Calculated properties

Compound, Space group, Case, Functional, Remark, Result
unsupported 6-cation-layer (100) slab cleaved from ferroelectric o-Hf0.5Zr0.5O2 (Pca21), -, "polar axis c, Hf and Zr in alternate planes, 1×2 cell, bare, doped with 1 Ge for Hf per 51 Å² cell, dopants in the middle layers", r2SCAN+rVV10, not checked against measurements; includes the doped film's leaving its phase, mean effective coordination number (ECoN) of Ge 4.0; average length of the bonds formed by germanium 1.783 Å; average q_Bader(Ge) 2.46 e; mean change of the bond vectors well away from the dopants 0.27 Å
MoI4* + SiCl3* -> MoI3* + SiCl3I* on Si-terminated Mo3Si (110), -, -, harmonic transition-state theory on optB88-vdW//rev-vdW-DF2, "the same calculation in rev-vdW-DF2 missed its lab check on barriers; an adsorbed state has a lower form, perhaps behind a barrier; a lower minimum than the products' lies just after the saddle", "common logarithm of the rate constant of the back reaction in s⁻¹ per site, at 300 °C and unit coverages 11.4"
organosilicate glass (SiCOH) with CH2 as a quarter of its bridges (modelled as Si32C16O48H32), -, "one Ar atom, at one cell's lowest site, centred 2.75 Å from the nearest atom of the undisturbed glass, closest contact Ar to H 2.85 Å", r2SCAN+rVV10, not checked against measurements; the glass is a bond-switching model, "dissolution energy (referenced to the free gas, negative if favorable) -0.24 eV; ZPE correction to the solution energy 0.01 eV"
Si, #227, "in shear on (110) along [1-10], other stresses relaxed", r²SCAN, -, normal strain ε_n across the shear plane at γ = 21% -2.2 %; normal strain ε_n across the shear plane at γ = 24.5% -3.1 %; normal strain ε_n across the shear plane at γ = 28% -4.2 %; normal strain ε_n across the shear plane at γ = 31.5% -5.4 %; normal strain ε_n across the shear plane at γ = 35% -6.8 %; normal strain ε_n across the shear plane at γ = 38.5% -8.4 %
C11b MoSi2, -, -, r2SCAN+SOC, not checked against measurements, "spin-summed Fermi surface area 5.17 Å⁻²; average carrier speed at the Fermi level 6.41 ×10⁵ m/s; electronic density of states at the Fermi energy, N(E_F) 0.0683 states/(eV atom)"
"initially bare Cu(110), after adsorbing 1.4 F per nm²", -, "removal of one surface atom as CuF(g), 0.72 nm² cell", r2SCAN+rVV10, not checked against measurements; an upper bound, "removal energy at the easiest site found, with any ligands taken from the surface 4.49 eV"
clean Ru(0001) surface, -, "reaction HfCp(NMe2)3 → Hf(C5H5)(NMe2)2* + NMe2* (HfCp(NMe2)3 = (cyclopentadienyl)tris(dimethylamido)hafnium) at a full inhibitor layer of hexanethiol (bound by HexSH → C6H13S* + ½ H2; 5.7 per nm²), 1.57 nm² cell, gas at 10 Pa", transition-state theory on optB88-vdW//r2SCAN+rVV10, "not checked against measurements; a structure isn't fully relaxed; a surface atom is drawn up, over an unknown barrier; from a constrained structure, not a true saddle; the final products' energy is unknown; the inhibitors move aside, over an unknown barrier; with estimated vibrations", "common logarithm of the net per-site reaction rate in s⁻¹ at 150 °C, competition from other reactions ignored -79.9; common logarithm of the net per-site reaction rate in s⁻¹ at 250 °C, competition from other reactions ignored -66.0; common logarithm of the net per-site reaction rate in s⁻¹ at 350 °C, competition from other reactions ignored -56.5"
"dried a-SiO2 with strained, exposed Si sites and 1.4 free OH/nm²", -, "full inhibitor layer of aniline (bound by aniline → C6H6N* + H*, opening a bond of the surface), 1.45 nm² cell, 1.4 molecules per nm²", r2SCAN+rVV10, one more molecule would fit; one patch of a glass that a learned potential made; sensitive to the site; the slab has a lower form, top of the occupied states of the slab on the absolute (vacuum) energy scale -5.55 eV; lowest unoccupied level of the slab relative to vacuum -1.51 eV
amorphous Al2O3 with 7.2 OH per nm², -, "reaction Mo(CO)6 → Mo(CO)5* + CO at a full inhibitor layer of butanoic acid (bound by nPrCOOH + OH* → C4H7O2* + H2O; 4.5 per nm²), 1.11 nm² cell, gas at 10 Pa", transition-state theory on optB88-vdW//r2SCAN+rVV10, "not checked against measurements; a surface atom is drawn up, over an unknown barrier; from a constrained structure, not a true saddle; one patch of a glass that a learned potential made; the final products' energy is unknown; the slab has a lower form; with estimated vibrations", "common logarithm of the net per-site reaction rate in s⁻¹ at 150 °C, competition from other reactions ignored -53.1; common logarithm of the net per-site reaction rate in s⁻¹ at 250 °C, competition from other reactions ignored -43.0; common logarithm of the net per-site reaction rate in s⁻¹ at 350 °C, competition from other reactions ignored -36.1"
gas-phase dissociative electron attachment e⁻ + InMeBr → InMe + Br⁻, -, -, CCSD(T)//ωB97X-D3(BJ), not checked against measurements, minimum energy thermochemically required for the reaction at 0 K -1.09 eV
aqueous cleavage of the Si-Si bond of SiH(OH)-SiH2 in the ring SiH(OH)(SiH2)3 (a cluster model of amorphous silicon) by OH⁻, -, "3 further explicit waters, etchant at 1 mol/L, an alternative to the lowest path found, direct path with no adduct", LC-ωPBE-D3(BJ)/SMD//B3LYP-D4, this method missed its lab check, ΔG‡ at 25 °C (maximum rise in G from the reactants or any prior minimum) 63.8 kJ mol⁻¹
Pd2 Si1, #189, "free-standing (0001) nanofilm (thickness 0.9 nm), 5 atomic layers, both faces Pd/Si-terminated and cut 1.75 Å above the next Pd/Si layer, 300 K, current along [1-100]", r²SCAN, not checked against measurements, conductance per unit width in the ballistic limit (Fermi energy shifted by -0.2 eV) 4.73 G₀/nm; conductance per unit width in the ballistic limit (Fermi energy shifted by -0.1 eV) 3.55 G₀/nm; conductance per unit width in the ballistic limit (Fermi energy shifted by +0.1 eV) 4.31 G₀/nm; conductance per unit width in the ballistic limit (Fermi energy shifted by +0.2 eV) 4.31 G₀/nm